[r2SCAN] orthorhombic Mn2FeB2 in Cmmm, #65: formation energy = -0.31 eV per atom
[r2SCAN] monoclinic Ba2Ni5Ge4 in C2/m, #12: formation energy = -0.47 eV per atom
[r2SCAN] güggenite (Cu2MgO3): formation energy = -1.48 eV per atom
[r2SCAN] elpasolite K2LiAlF6: formation energy = -3.49 eV per atom
[r2SCAN] trigonal SrAlIO6 in P-31c, #163: formation energy = -1.96 eV per atom
[r2SCAN] orthorhombic Zr3SiO in Cmcm, #63: formation energy = -1.64 eV per atom
[HSE06] orthorhombic Mn2Ti3O8 in Pmna, #53: formation energy = -2.81 eV per atom
[r2SCAN] hexagonal ScAuSi in P-6m2, #187: formation energy = -0.81 eV per atom
[r2SCAN] triclinic ZrWO4 in P-1, #2: formation energy = -2.82 eV per atom
[r2SCAN] orthorhombic NH4CaCl3 in Pmc2_1, #26: formation energy = -1.36 eV per atom
[r2SCAN] orthorhombic Y3Ag in Pnma, #62: formation energy = -0.13 eV per atom
[r2SCAN] trigonal ScHf2N3 in P-3m1, #164: formation energy = -2.06 eV per atom
[r2SCAN+rVV10] orthorhombic Sb6O13 in Imm2, #44: formation energy = -1.47 eV per atom [experiment: Sb6O13 (Fd-3m): formation enthalpy = -1.5311 eV/atom (298 K)]
[r2SCAN] Sc9Ga3O2 in P-3m1: formation energy = -1.26 eV per atom
[r2SCAN] hexagonal Li3P: formation energy = -0.80 eV per atom
[r2SCAN] tetragonal Mn3Co4Ge in I4/mmm, #139: formation energy = -0.19 eV per atom